First-principles data

r2SCAN+rVV10 run on glassy GeSe2, reaction Ge-Se + H2S → Ge-SH + H-Se of one molecule with one Ge-Se bond, before reaction, molecule next to a 2.36 Å scissile bond chosen as representative, where the attacked germanium has 4 Se ligands and the leaving selenium binds 2 Ge at 102° to the bond (remark: a learned potential made the glass) finished: net Bader charge of the germanium atom under attack = 0.97 e, AIM charge on the departing selenium atom = -0.47 e, Bader charge on the S atom of the molecule = 0.03 e, QTAIM charge of the transferred H atom = -0.03 e